Simulation summary

Crystal & Symmetry & System & Method & Remark & Result \\
\hline
B substituting for Si at the coincidence interface of Si-terminated CoSi2(111) with Ta-terminated WC-type TaN(0001) & - & substituting for Si 2.6 Å from the interface plane, one solute atom per 0.86 nm², matched at 7:12 surface cells, rotated by 10.9°, TaN strained by -2.2% and -2.2% & DFT-r2SCAN & not checked against measurements; an idealized interface, with no sites tried inside the TaN & bulk-to-segregation-site energy difference for the solute, substitutional in bulk CoSi$_2$ as reference (negative = exothermic segregation) -1.13 eV \\
ordered PbZr$_{0.5}$Ti$_{0.5}$O$_3$ & #160 & $\mathrm{Cu_{i}}$ center, with the pure elements as reservoirs & r2SCAN with HSE06 band edges & a lower state may be missing; not checked against measurements & defect formation enthalpy with the Fermi energy at midgap 1.69 eV; defect charge state q (E$_F$ at midgap) 1 e \\